Computed values

We ran RPBE//rev-vdW-DF2 on MoO2 adsorbed on Mo(321) (remark: the same calculation in rev-vdW-DF2 missed its lab check on binding energies) and found that its harmonic free energy of adsorption at 10 Pa and 200 °C is -4.72 eV, its harmonic free energy of adsorption at 10 Pa and 300 °C is -4.42 eV and its harmonic free energy of adsorption at 10 Pa and 400 °C is -4.13 eV. When the gas-phase reaction SiMeCl3 + HF → SiMeFCl2 + HCl is calculated with PBE0-D3(BJ), the ΔH_298K for the reaction is -41.6 kJ/mol and the ΔS of reaction at T = 298 K and p = 1 bar is 11 J/(mol K). We ran RPBE + transition-state theory with a kT/h prefactor on a Si dangling bond with three Si back-bonds near the SiO2/Si0.75Ge0.25(001) interface, the Si0.75Ge0.25 strained to Si (0.8 Å into the Si0.75Ge0.25 from interface 2, total charge 0, reaction: Si• + H2O → Si-OH + H) (remark: one path at one site in one model; the bonds that change differ from those named; the released atom ends up bonded, not free; the reactants have a lower arrangement; not checked against measurements) and found that its log10 of the ZPE-corrected forward rate constant in s⁻¹ at 125 °C is 4.0 and its log10 of the ZPE-corrected forward rate constant in s⁻¹ at 400 °C is 7.9. When a carbon-for-boron substitution (CB) in c-BAs (neutral, 1 unpaired electron) is calculated with HSE06 hybrid DFT (remark: rough, as its electronic state depends on the k-points; the force constants are rough), the k_stretch(C–As) for the 4 nearest As atoms is 5.3 eV/Å². When AlMe3 adsorbed on bare Si(111), with adatoms and rest atoms (2×2) (coverage 0.65 per nm², reacted: split into AlC2H6 (on Si) and CH3 (on Si), 1 Al-C bond opened) is calculated with HSE06-D3//r²SCAN+rVV10 (remark: the same calculation in r2SCAN+rVV10 missed its lab check; counts from the monomer, though the vapour can be largely dimers; other products may be lower), the adsorption energy of the reacted state relative to the gas-phase molecule (negative if exothermic) is -2.65 eV. We ran DFT-LDA on layered hexagonal (held flat) AlN with Ca on 25% of the cation sites and Hf on 25% of the cation sites (stress-free, one quasi-random Al24Ca12Hf12N48 cell) (remark: the same calculation in HSE06 missed its lab check) and found that its calculated band gap (counting any defect levels) is 0.92 eV. We ran r²SCAN+rVV10 on a free-standing (111) film of 5 cation layers cut from polar orthorhombic (Pca21) ZrO2 (polar axis c, 1×2 cell, with 1 × (OH⁻ added on the positive face and H⁺ added on the negative face) per 92 Å² cell) (remark: not checked against measurements) and found that its ratio of mid-film to bulk polar displacement along the bulk polar direction is 89 %, its magnitude of the cation off-centring relative to the anions, parallel to the surface, at the centre of the film is 0.227 Å and its polar displacement of cations relative to anions at the film center, toward the positive surface is 0.124 Å. We ran r²SCAN+rVV10 on polar orthorhombic (Pca21) HfO2 with Sr on 3.12% of the cation sites and compensating vacancies on 1.56% of the O sites (clamped to the polar phase's (111) plane at 0% biaxial strain, in its own lowest orientation, one quasi-random Hf31SrO63 cell) (remark: not checked against measurements) and found that its energy relative to the polar orthorhombic Pca2_1 film is 0.0 meV per formula unit. When the gas-phase dissociative electron attachment e⁻ + hmds → (CH3)3SiN + SiMe3⁻ (parent molecule: bis(trimethylsilyl)aminyl radical) is calculated with PBE0-D3(BJ)//ωB97X-D3(BJ) (remark: not checked against measurements), the Eth (thermochemical, 0 K) is 3.54 eV. When the reaction SiClF3* → SiClF2* + F* on Ru/Si-terminated CsCl-type RuSi(110) is calculated with harmonic transition-state theory on RPBE//rev-vdW-DF2 (remark: the saddle is mainly another motion than the bond's breaking), the log10 of the reverse rate constant in s⁻¹ at 300 °C, per site at unit coverages is -1.2 and the base-10 logarithm of the reactive sticking coefficient at 300 °C is -17.3. When gaseous VO2Cl (name: chlorodioxovanadium) is calculated with ωB97M-V//ωB97X-D3(BJ), the V(3d) character of the attached electron's orbital at the anion's equilibrium geometry is 72 %, the V(4s) character of the attached electron's orbital at the anion's equilibrium geometry is 14 %, the O(2p) character of the attached electron's orbital at the anion's equilibrium geometry is 12 % and the RMS orbital radius of the additional electron in the relaxed negative ion is 1.2 Å. We ran HSE06 on r²SCAN geometries on an O atom (bonded to 3 In and 1 Zn; 3.21 Å from the defect) at interstitial H (charge +1; as a hydroxyl; nearest metals Zn at 2.3 Å, Ga at 2.4 Å, Zn at 2.7 Å, In at 2.8 Å and Ga at 2.9 Å) in amorphous In-Ga-Zn oxide (In:Ga:Zn = 3:1:2) (remark: such values missed their lab check; a learned potential made the glass) and found that its electric quadrupole coupling constant C_Q of the O-17 nucleus is 2.10 MHz. We ran ωB97M-V//ωB97X-D3(BJ) on gaseous RhCl2Br (name: bromodichlororhodium) (remark: a ground state's spin is unsure) and found that its multiplicity of the electronic ground state is 1. When gaseous HfS2 (name: hafnium disulfide) is calculated with binary-encounter-Bethe (BEB) theory on Hartree-Fock orbitals with an ωB97M-V threshold (remark: not checked against measurements; Hartree-Fock's electronic state may differ from DFT's), the maximum total electron-impact ionization cross section is 13.9 Å² and the electron energy at which the ionization cross section peaks is 54 eV. When the CH2C/Ru(0001) adsorption system is calculated with RPBE//rev-vdW-DF2 (remark: the same calculation in rev-vdW-DF2 missed its lab check), the energy of formation from CH4(g) and H2(g) is 2.06 eV. When the reaction [C4H7O2]* + MoCl5 → Cl* + [C4H7O2]MoCl4 at a full inhibitor layer of butanoic acid (bound by nPrCOOH + OH* → C4H7O2* + H2O; 3.4 per nm²), less one molecule per cell, on amorphous SiO2 with 4.1 OH per nm² (1.45 nm² cell) is calculated with rev-vdW-DF2//r²SCAN+rVV10 (remark: not checked against measurements; one patch of a glass that a learned potential made; the slab has a lower form), the apparent activation energy relative to the separated reactants is 0.82 eV, the activation barrier relative to the adsorbed state is 1.84 eV, the ΔE_rxn (separated reactants → adsorbed products) is -0.71 eV and the reaction energy between isolated reactants and isolated products is 0.14 eV. We ran harmonic transition-state theory on r²SCAN+rVV10//rev-vdW-DF2 on the (CH3)3CNH2* fragmentation step giving CH3C(CH3)CH3* + NH2* on a TiN(100) slab with an N/Ti mixed termination (remark: the same calculation in rev-vdW-DF2 missed its lab check on barriers) and found that its log10 of the forward rate constant in s⁻¹ at 200 °C is -1.3, its log10 of the forward rate constant in s⁻¹ at 300 °C is 1.5, its log10 of the forward rate constant in s⁻¹ at 400 °C is 3.5, its log10 of the reverse rate constant in s⁻¹ at 300 °C, per site at unit coverages is 1.2 and its base-10 logarithm of the reactive sticking coefficient at 300 °C is -5.7. We ran a collision-limit estimate on ωB97M(2)//PBE0-D3(BJ) on the gas-phase reaction MgCp(OSiMe3) → MgCp + OSiMe3 (remark: not checked against measurements) and found that its log10(k∞,max/s⁻¹) at 200 °C is -33.3, its log10(k∞,max/s⁻¹) at 300 °C is -24.1 and its log10(k∞,max/s⁻¹) at 400 °C is -17.6. We ran rev-vdW-DF2//r²SCAN+rVV10 on AlMe2Cl adsorbed on amorphous HfO2 with 6.7 OH per nm² (coverage 0.84 per nm², intact) (remark: not checked against measurements; one small patch, and a learned potential made the glass) and found that its adsorption energy relative to ½ [AlMe2Cl]2 is -1.24 eV. We ran r²SCAN-D4//ωB97X-D3(BJ) on the gas-phase dissociation Ru(EtCp)(CO)2 → Ru(CO)2 + EtCp (remark: not checked against measurements) and found that its BDE(0 K) is 4.03 eV. We ran harmonic transition-state theory on r²SCAN+rVV10//rev-vdW-DF2 on the surface reaction BO(ads) → B(ads) + O(ads) on Si-terminated t-MoSi2(112), t = tetragonal (remark: the same calculation in rev-vdW-DF2 missed its lab check on barriers; a lower path, on which other bonds change too, may exist) and found that its log10 of the forward rate constant in s⁻¹ at 200 °C is -5.8, its log10 of the forward rate constant in s⁻¹ at 300 °C is -2.6 and its log10 of the forward rate constant in s⁻¹ at 400 °C is -0.2. We ran r²SCAN+rVV10 on one N2 molecule in Si28B6P4O75 glass (a borophosphosilicate with Si, B and P in the atomic proportions 14:3:2) (at one cell's bottleneck, in a ring of 9 Si, 2 B and 11 O atoms, centred 1.99 Å from the nearest atom of the undisturbed glass, closest contact N to B 2.56 Å) (remark: the glass is a bond-switching model) and found that its hop length d over the migration barrier is 4.4 Å, its maximum displacement of any glass atom between the initial and final states of the hop is 0.9 Å, its single-hop migration barrier from the shallower site (coarser settings) is 0.35 eV and its single-jump Ea from the more stable side (coarser settings) is 0.62 eV. We ran harmonic transition-state theory on RPBE//rev-vdW-DF2 on the reaction Ti(CH3)* → Ti* + CH3* on Al-terminated Al3Ti(110) and found that its log10 of the forward rate constant in s⁻¹ at 200 °C is 3.7, its log10 of the forward rate constant in s⁻¹ at 300 °C is 5.4, its log10 of the forward rate constant in s⁻¹ at 400 °C is 6.6 and its log10 of the reverse rate constant in s⁻¹ at 300 °C, per site at unit coverages is 8.5. When an adsorbed W cluster of 3 atoms on fluorinated alpha-Al2O3 (0001) having 15.3 F/nm² in bridging positions (lowest heaped or upright form) is calculated with r²SCAN+rVV10, the r_min(W-W) within the cluster is 2.24 Å, the min. distance to a surface fluorine atom is 2.56 Å, the net Bader charge of the cluster is 0.09 e, the cluster-projected net spin moment, Hirshfeld scheme is 0.1 μB and the metal–support adhesion energy of the whole cluster, with the free cluster held in its adsorbed shape (positive if bound) is 0.43 eV.